HSE06 run on Cs2PdH2 in Pnnm finished: calculated band-gap energy = 2.5 eV